r2SCAN gives Mn4Ni15Ge [P4/mmm] a saturation magnetisation μ_0M_s of 1.21 T and a spin polarization at E_F of -31 %.